Computed values

| compound | space group | method | result |
|---|---|---|---|
| Mn3IrH | Pmm2 | r2SCAN | maximum magnetic moment on an individual atom 3.14 μ_B; magnetization 0.00 T; magnitude of the spin polarization at the Fermi level 0.0 %; E(lowest non-FM order) − E(FM) -262 meV per magnetic atom |
| LuAgAl | P-62m | r2SCAN | heat of formation -0.4 eV atom⁻¹ |
| LaPtAu | Pnma | r2SCAN | crystallographic density Dx 13.02 g/cc; decomposition energy ΔEd (compound minus competing phases) -7 meV/atom; atomization energy per atom 5.39 eV atom⁻¹; density of states at the Fermi level 0.38 per eV per atom |
| BaCd2Zn2 | I4/mmm | PBEsol | ρ(300 K) 30 μΩ cm |